CsCl-type RhAl(110) with one S adatom per surface cell, 100 Å² surface cell | LAK + Boltzmann transport (remark: the same calculation in r2SCAN missed its lab check on pure metals; a wider cell would probably scatter more) | diffusivity of surface scattering, 1 - p (0 if perfectly specular) 0.344 | resistivity size-effect coefficient per surface, Δρ × t, thick-film limit, average over current directions 10.09 μΩ cm nm | dρ/d(1/t) per surface in the thick-film limit, J ∥ [001] 12.04 μΩ cm nm | dρ/d(1/t) per surface in the thick-film limit, J ∥ [1-10] 8.24 μΩ cm nm | diffuse-scattering cross-section of a single defect 24.6 Å² | resistivity-thickness product increment from surface defects, per unit areal density (1 nm⁻²), referenced to the clean surface 7.19 μΩ cm nm
NiAl(110) in the CsCl structure with 4.3 × 10^14 O atoms/cm², deposited at random and then annealed, mean of 2 samples, 93 Å² surface cell | r²SCAN + Boltzmann transport (remark: this method missed its lab check on pure metals) | diffusivity of surface scattering, 1 - p (0 if perfectly specular) 0.837 | resistivity size-effect coefficient per surface, Δρ × t, thick-film limit, average over current directions 11.58 μΩ cm nm | dρ/d(1/t) per surface in the thick-film limit, J ∥ [001] 7.42 μΩ cm nm | dρ/d(1/t) per surface in the thick-film limit, J ∥ [1-10] 15.77 μΩ cm nm
bcc W(110) with an ordered adlayer of one O atom per primitive surface cell, primitive surface cell | r²SCAN + Boltzmann transport (remark: this method missed its lab check; the layer's order was imposed; the layer has no moiré or disorder to scatter from) | diffusivity of surface scattering, 1 - p (0 if perfectly specular) 0.076 | resistivity size-effect coefficient per surface, Δρ × t, thick-film limit, average over current directions 1.11 μΩ cm nm | dρ/d(1/t) per surface in the thick-film limit, J ∥ [001] 1.26 μΩ cm nm | dρ/d(1/t) per surface in the thick-film limit, J ∥ [1-10] 0.95 μΩ cm nm
flat, adsorbate-free fcc Rh(100) surface, primitive surface cell | r²SCAN + Boltzmann transport (remark: this method missed its lab check) | diffusivity of surface scattering, 1 - p (0 if perfectly specular) 0.425 | Δρ·d per surface, thick-film limit 2.83 μΩ cm nm | diffuse scattering fraction 1 - p before relaxation (0 for specular scattering) 0.435 | excess resistivity × film thickness per surface, thick-film limit, assuming completely diffuse surface scattering 6.66 μΩ cm nm
fcc Ir(110) with an O coverage of 8.0 atoms/nm², randomly deposited and annealed, mean of 2 samples, 125 Å² surface cell | PBEsol + spin-orbit coupling + Boltzmann transport (remark: the same calculation in r2SCAN missed its lab check) | diffusivity of surface scattering, 1 - p (0 if perfectly specular) 0.570 | resistivity size-effect coefficient per surface, Δρ × t, thick-film limit, average over current directions 4.19 μΩ cm nm | dρ/d(1/t) per surface in the thick-film limit, J ∥ [1-10] 3.26 μΩ cm nm | dρ/d(1/t) per surface in the thick-film limit, J ∥ [001] 5.13 μΩ cm nm
hcp Ru(10-10) with one adsorbed Ta atom per cell, cut with its top layer 0.78 Å above the next, 92 Å² surface cell | LAK + Boltzmann transport (remark: the same calculation in r2SCAN missed its lab check) | diffusivity of surface scattering, 1 - p (0 if perfectly specular) 0.727 | resistivity size-effect coefficient per surface, Δρ × t, thick-film limit, average over current directions 4.91 μΩ cm nm | dρ/d(1/t) per surface in the thick-film limit, J ∥ [1-210] 6.28 μΩ cm nm | dρ/d(1/t) per surface in the thick-film limit, J ∥ [0001] 3.54 μΩ cm nm | diffuse-scattering cross-section of a single defect 25.0 Å² | resistivity-thickness product increment from surface defects, per unit areal density (1 nm⁻²), referenced to the clean surface 1.69 μΩ cm nm
body-centered cubic Mo(110) with one adsorbed F atom in each surface cell, 112 Å² surface cell | r²SCAN + Boltzmann transport (remark: this method missed its lab check) | diffusivity of surface scattering, 1 - p (0 if perfectly specular) 0.271 | resistivity size-effect coefficient per surface, Δρ × t, thick-film limit, average over current directions 2.86 μΩ cm nm | dρ/d(1/t) per surface in the thick-film limit, J ∥ [001] 3.19 μΩ cm nm | dρ/d(1/t) per surface in the thick-film limit, J ∥ [1-10] 2.52 μΩ cm nm | diffuse-scattering cross-section of a single defect 18.5 Å² | resistivity-thickness product increment from surface defects, per unit areal density (1 nm⁻²), referenced to the clean surface 1.95 μΩ cm nm